Calculated properties

MgZn3O4 [Cm], (010) face, 4.9 Å film; HSE06@PBE; IP 7.32 eV
WMoSe3Te [P3m1]; r2SCAN+D3(BJ); lattice parameter a 3.358 Å; c-axis length 13.29 Å
TiPS3 [R-3]; DFT-r2SCAN (remark: doubtful); spin polarisation in the vicinity of the Fermi level -76.07 %; largest local magnetic moment (spin contribution) 0.744 μ_B
SrMn2P2 [P-3m1], (11-20) surface, 7.5 Å film; DFT-PBEsol; surface energy σ 1.19 J/m²
A15 Zr3Hg, neutral zirconium-on-mercury antisite (ZrHg), 32-atom cell; DFT-PBEsol; mean radial shift ⟨Δr⟩ of the defect's first neighbours (negative if inward) -0.002 Å; maximum host-atom displacement 0.035 Å
W2HfMoS4Se4 [Pm]; DFT (LDA) (remark: doubtful); density of electronic states g(E) within roughly 0.4 eV on either side of the Fermi level 0.321 states/eV per atom
Sc2SeTe2 [P-6m2], neutral scandium interstitial (Sc(i)), 35-atom cell, from the pure elements; DFT (LDA) (remark: doubtful: it includes the strain energy of another functional's geometry); energy of formation -1.11 eV
Pb2SnSe3 [P-3m1], neutral tin-site vacancy (VSn), 24-atom cell, from the pure elements; DFT (LDA) (remark: doubtful: it includes the strain energy of another functional's geometry); energy of formation 1.95 eV
InAlAs2 [P1], neutral In vacancy (site 2 of 3), 24-atom cell, from the pure elements; DFT-PBEsol; energy of formation 3.11 eV
Pd2Pt4Ge3 [Amm2]; DFT-PBE (remark: doubtful: it includes the strain energy of another functional's geometry); formation energy per atom -0.38 eV per atom
Ga4TeSe3 [P3m1], neutral hydrogen at an interstitial site (H(i)), 32-atom cell, from the pure elements; PBE+D4 (remark: doubtful: it includes the strain energy of another functional's geometry); energy of formation 1.67 eV
HfTiSe4 [Pc]; MACE-MPA-0 (machine-learned potential); bulk modulus B0 45 GPa
HfSSe [P2/m], sheet, 2 layers; PBE+D3(BJ); avg. NN distance rNN 2.581 Å; geometric thickness (center to center of the outermost atoms) 9.238 Å; mean spacing of neighbouring layers 5.983 Å
Ta2O5 [Cmmm], (010) surface, 13.1 Å film; BLYP; calculated energy band gap 0.89 eV [experiment: bulk Ta2O5 (phase not stated): band gap = 3.9 eV]
Sn4GeSeTe4 [R3m], (11-20) face, 4.3 Å film; DFT-r2SCAN; avg. NN distance rNN 2.837 Å; z_max − z_min of the slab's atomic positions 2.111 Å; minimum atomic pair distance r_min 2.555 Å
Zr3Ta3Mo2Si4 [Amm2], manganese dopant on a molybdenum site (MnMo) (next to 1 Mo, 4 Si, 6 Ta and 4 Zr), 1 in 4; DFT-PBEsol; density of electronic states g(E) within roughly 0.4 eV on either side of the Fermi level 0.636 states/eV per atom; spin polarisation in the vicinity of the Fermi level -2.34 %; total spin moment ms of the cell 2.636 μ_B; largest local magnetic moment (spin contribution) 2.681 μ_B
CuAgAl2S4 [I-4]; DFT-PBE; one-third of the trace of the high-frequency dielectric tensor 6.258; directionally averaged long-wavelength refractive index 2.502
K3RbH4 [Pm-3m]; DFT-PBEsol; calculated density 1.857 g/cm^3; avg. NN distance rNN 2.849 Å; lattice parameter a 5.697 Å; average distance from Rb to its 6 nearest neighbors 2.849 Å; average distance from K to its 6 nearest neighbors 2.849 Å
Sr2HfZrO6 [I4/m]; SevenNet-0 (machine-learned potential); cell volume per atom 14.2 A^3/atom
HfZrS2Se2 [P-3m1], neutral sulfur-site vacancy (VS), 24-atom cell; PBE+D3(BJ) (remark: doubtful: the moment doesn't fit the electron count, so bands are partly filled on this k-mesh); total spin moment ms of the cell 1.784 μ_B; largest local magnetic moment (spin contribution) 0.258 μ_B
MgIn2HfO6 [P-3m1], (11-20) face, 5.2 Å film; DFT-PBEsol; conduction band minimum below the vacuum level 3.80 eV
GaInAsBi [P3m1], (11-20) surface, 8.7 Å film; HSE03; calculated direct band gap 1.148 eV
NaHg2 [P6/mmm], (10-10) surface, 13.4 Å film; DFT-PBE; avg. NN distance rNN 3.144 Å; z_max − z_min of the slab's atomic positions 12.34 Å; minimum atomic pair distance r_min 2.988 Å
In3Al2GaP3As3 [P31m]; PBE+D3(BJ); hole conductivity effective mass (directional harmonic mean) 0.161 mₑ; ΔE_mix vs. P3m1 InGaPAs and P3m1 InAlPAs 0.971 meV per atom
NiSbS [P213], (001) surface, 6.0 Å film; MACE-MPA-0 (machine-learned potential); surface energy σ 0.49 J/m²
PbAs2Se2Te2 [R-3m]; rVV10; calculated ε(lowest unoccupied) − ε(highest occupied) 0.173 eV
Ti2CN [P4/mmm]; DFT-PBE; density of electronic states g(E) within roughly 0.2 eV on either side of the Fermi level 0.319 states/eV per atom; mean Fermi speed 5.923 10⁵ m/s
Ba2AlSb [Amm2], (010) surface, 5.2 Å film; DFT-PBE; conduction band minimum below the vacuum level 2.29 eV
Sc2Ge2S5 [P-3m1], two-dimensional structure, 2 layers; rev-vdW-DF2; IP 6.19 eV
WTiO4 [Imm2], (100) face, 8.0 Å film; DFT-PBEsol; surface energy σ 0.60 J/m²
SnPtS2Se2 [P2/m], two-dimensional structure, 2 layers; DFT (LDA); calculated energy band gap 1.04 eV
TaVO5 [P21/m]; DFT-HSE06; calculated direct band gap 3.263 eV